| Crystal | Case | Functional | Remark | Stable charge state q at EF = EV (amorphous InGaZnO4) [e] | Equilibrium charge state at EF = EC in a-InGaZnO4 [e] |
|---|---|---|---|---|---|
| oxygen vacancy with incorporated sulfur near the interface between amorphous Al2O3 and the amorphous InGaZnO4 beneath it | a-InGaZnO4 side of interface 1, d = 6.4 Å | hybrid DFT (HSE06) | one site in one model; shallow levels aren't counted; its depth differs with its charge | 3 | 0.00 |
| (C_O + F) near the a-SiO2/a-InGaZnO4 interface (model 2) | a-InGaZnO4 side of interface 1, d = 2.0 Å | TASK | one site in one model; shallow levels aren't counted; includes a wider rearrangement of the stack | 3 | 1 |